DFT results

Q: What does PBEsol give for Nb₂CrFe₃ (P6₃/mmc, no. 194) ([0001] axis strained uniaxially by +1.2%)?
A: The mean atomic volume is 12.7 A^3/atom.

Task: estimate the LAK result for Y₃ZrO (Pm-3m, no. 221).
Answer: mean atomic volume 23.9 A^3/atom